niobium trialuminide (NbAl3) [I4/mmm, No. 139] (D0₂₂, equal biaxial tensile strain within the (100) plane, zero stress along the plane normal) was studied in r²SCAN, where its strain energy (at 0.8% biaxial strain) equals 1.8 meV/atom, its strain energy (at 2% biaxial strain) equals 10.8 meV/atom, its strain energy (at 4% biaxial strain) equals 40.6 meV/atom, its strain energy (at 6% biaxial strain) equals 86.3 meV/atom and its strain energy (at 8% biaxial strain) equals 144.5 meV/atom.

the reaction AlH2* + NiCl2* → AlH2Cl* + NiCl* on Al-terminated NiAl(100) was studied in optB88-vdW//rev-vdW-DF2 (remark: the same calculation in rev-vdW-DF2 missed its lab check), where its activation barrier from the separately adsorbed reactants equals 0.46 eV.

The ligand transfer O* + CCl4 → O-CCl3* + Cl*, which hands Cl to a top Ti atom (originally bonded to 5 O) on bare anatase TiO2 (101) slab (periodic surface cell, 1.55 nm² in area) was studied in rev-vdW-DF2//r2SCAN+rVV10 (remark: not checked against measurements), where its adsorption energy before reaction (negative if bound) equals -0.46 eV and its reaction energy (from the separated reactants to the product) equals -1.38 eV.

The ligand transfer F* + GeCl4 → Cl* + GeFCl3, which hands Cl to a top Si atom (originally bonded to 3 O and 1 F) on am-SiO2 with 4.1 F per nm² of surface (periodic surface cell, 1.45 nm² in area) was studied in ωB97M-V//r2SCAN+rVV10 (remark: not checked against measurements; one patch of a glass that a learned potential made; the surface is metastable, as it has a lower form), where its adsorption energy before reaction (negative if bound) equals -0.59 eV, its reaction energy (from the separated reactants to the separated products) equals 0.64 eV, its reaction energy (from the separated reactants to the adsorbed products, before desorption) equals 0.44 eV and its desorption energy of the gaseous product equals 0.20 eV.